First-principles data

In₄Ag₃ (space group I4/mmm)
functional: DFT-r2SCAN
density of states within about 0.2 eV of the Fermi level: 0.334 states/eV per atom